Simulation summary

Calculations on the band of the Si-H stretch of SiH bonded to three Si (2 modes per cell) at the reacting site after the step Cl* + H* → HCl(g) (with one atom from each of two neighbouring top atoms that aren't dimerised (SiH-Cl and SiH-H); each site atom also has an outer H) on otherwise H-passivated Si(001)-(2×1) surface (cell covering 2.4 square nanometres) with r2SCAN+rVV10 (remark: the product may have lower forms) yield a lowest harmonic frequency in the band of 2150 cm^-1, an ω_harm (highest mode of the band) of 2156 cm^-1, a harmonic frequency (E ⊥ surface) of 2156 cm^-1 and a harmonic vibrational wavenumber for polarisation in the surface plane of 2150 cm^-1.

Calculations on the band of the skeletal bend at C bonded to three C and Hf (mixed with the C-C stretch of CH3 bonded to C; skeletal bend at CH bonded to two C and Hf; the higher in wavenumber of 2 such; 4 modes per cell) at the reacting site after the step N-H* + Hf(MeCp)2Me(OMe) → N-Hf(MeCp)2(OMe)* + CH4 on β-Si3N4(0001) surface terminated with 6.0 NH2 and 6.0 NH per nm² (cell covering 1.5 square nanometres) with r2SCAN+rVV10 (remark: such values missed their lab check in r2SCAN+rVV10; the product may have lower forms; less sure, as it couples to atoms that were held) yield a lowest harmonic frequency in the band of 630 cm^-1 and an ω_harm (highest mode of the band) of 647 cm^-1.

With r2SCAN+rVV10, we obtain for the band of the antisymmetric N-C stretch of CH3 bonded to N (mixed with the skeletal bend at Hf bonded to Ge and three N; rock of CH3 bonded to N; 3 modes per cell) at the reacting site after the step Ge-H* + Hf(NMe2)4 → Ge-Hf(NMe2)3* + HNMe2 on Ge(100)-(2×1):H with one H bonded to each Ge of every dimer (cell covering 1.3 square nanometres) (remark: the product may have lower forms) a lowest harmonic frequency in the band of 1177 cm^-1 and an ω_harm (highest mode of the band) of 1188 cm^-1.

With r2SCAN+rVV10, we obtain for the band of the bend of OH bonded to Si (mixed with the Si-O stretch of OH bonded to Si; 2 modes per cell) at the reacting site before the step O-HfCl3* + NH3 → O-HfCl2(NH2)* + HCl (earlier: HfCl4 binds at O-H and loses Cl as HCl) on alpha-cristobalite SiO2 (101) surface carrying 4.9 × 10¹⁴ single silanols/cm² (cell covering 1.6 square nanometres) (remark: such values missed their lab check in r2SCAN+rVV10) a lowest harmonic frequency in the band of 877 cm^-1, an ω_harm (highest mode of the band) of 911 cm^-1, a harmonic frequency (E ⊥ surface) of 897 cm^-1 and a harmonic vibrational wavenumber for polarisation in the surface plane of 910 cm^-1.

With r2SCAN+rVV10, we obtain for the band of the antisymmetric C-H stretch of CH3 bonded to O (5 modes per cell) at the reacting site after the step O-H* + Hf(OMe)4 → O-Hf(OMe)3* + MeOH on hydroxylated (0001) surface of α-Al2O3 at a bridging OH coverage of 15.3 nm⁻² (cell covering 1.4 square nanometres) (remark: such values missed their lab check in r2SCAN+rVV10; the product may have lower forms) a lowest harmonic frequency in the band of 2997 cm^-1, an ω_harm (highest mode of the band) of 3027 cm^-1, a harmonic frequency (E ⊥ surface) of 3004 cm^-1 and a harmonic vibrational wavenumber for polarisation in the surface plane of 3019 cm^-1.

Calculations on the band of the bend of OH bonded to three In (the higher in wavenumber of 2 such; 3 modes per cell) on hydroxylated bixbyite In2O3(111), with 3.4 bridging OH per nm² (1.8 nm² cell) with r2SCAN+rVV10 (remark: such values missed their lab check in r2SCAN+rVV10) yield a lowest harmonic frequency in the band of 642 cm^-1 and an ω_harm (highest mode of the band) of 678 cm^-1.

Calculations on the band of the O-H stretch of OH bonded to Ga (3 modes per cell) on GaN(0001), with OH on three in four of the top Ga atoms and H2O on the rest (1.0 nm² cell) with r2SCAN+rVV10 (remark: the slab has an unscreened polarization field) yield a lowest harmonic frequency in the band of 3745 cm^-1 and an ω_harm (highest mode of the band) of 3778 cm^-1.